Calculated properties

Experiment gives unstrained Si3N4 (β, P63/m) a = 7.606, c = 2.909 Å and a density of 3.2 g/cm³. PBEsol gives β-silicon nitride (#176) (+1.5% uniaxial strain along [0001]) an a of 7.605 Å, a unit cell dimension c of 2.955 Å, a calculated density of 3.148 g/cm³, a mean distance to the closest neighbouring atom of 1.737 Å, a shortest center-to-vertex distance in the Si coordination polyhedron of 1.734 Å and a distance from Si to its farthest first-shell neighbor of 1.751 Å.